compound & space group & functional & computed band gap E$_g$ [eV] \\
\hline
Zr3TiS8 & Pmm2 & HSE03 & 1.57 \\